Simulation summary

We ran MS2 on Cr3Ir in Pm-3n (at 15 GPa) and found that its density of states within about 0.2 eV of the Fermi level is 1.286 states/eV per atom.
We ran r²SCAN on orthorhombic Al2PdFe2B2 in Cmmm (-0.8% biaxial strain in the (001) plane) and found that its density of states within about 0.2 eV of the Fermi level is 0.284 states/eV per atom, its spin polarisation near the Fermi level is 10.49 % and its largest spin moment on one atom is 1.521 μB.
When monoclinic ReSSe in Cm is calculated with BEEF-vdW, the density of states within about 0.2 eV of the Fermi level is 0.402 states/eV per atom.
When orthorhombic GeSi6C in Amm2 is calculated with SCAN, the density of states within about 0.2 eV of the Fermi level is 0.064 states/eV per atom.
We ran HSE on Sc2TaCo in Imm2 (+1% biaxial strain in the (010) plane) and found that its density of states within about 0.2 eV of the Fermi level is 0.452 states/eV per atom, its mean Fermi velocity is 4.552 10⁵ m/s, its energy relative to the unstrained cell is 3.020 meV/atom and its mean in-plane stress, positive in tension is 2.640 GPa.
We ran DFT-LDA on hexagonal WTiAs in P-62m and found that its density of states within about 0.2 eV of the Fermi level is 0.415 states/eV per atom.
When rhombohedral Cu3NiCo4 in R-3m (at 7.5 GPa) is calculated with LDA+SOC, the density of states within about 0.2 eV of the Fermi level is 1.174 states/eV per atom, the largest spin moment on one atom is 1.455 μB and the largest orbital moment on one atom, in size is 0.090 μB.
We ran HSE on TiNiGeSi in Pmn21 and found that its density of states within about 0.2 eV of the Fermi level is 0.173 states/eV per atom.
When GaBNSb in Cmm2 (on the lattice of GaBNAs) is calculated with r2SCAN+D3(BJ), the density of states within about 0.2 eV of the Fermi level is 0.055 states/eV per atom.
When monoclinic Al5Rh2Ti in Cm (+0.8% uniaxial strain along [001]) is calculated with r²SCAN, the density of states within about 0.2 eV of the Fermi level is 0.481 states/eV per atom, the energy relative to the unstrained cell is 0.495 meV/atom and the uniaxial stress, positive in tension is 1.284 GPa.
We ran GGA-PBEsol on cubic ZnCu4Hf in F-43m and found that its density of states within about 0.2 eV of the Fermi level is 0.194 states/eV per atom, its shear modulus (Hill average) is 71.94 GPa, its Young's modulus (Hill average) is 186.9 GPa, its elastic constant C11 is 227.6 GPa, its elastic constant C12 is 118.7 GPa and its elastic constant C44 is 86.70 GPa.
We ran TM on Ga3BN2Sb2 in Pm and found that its density of states within about 0.2 eV of the Fermi level is 0.220 states/eV per atom.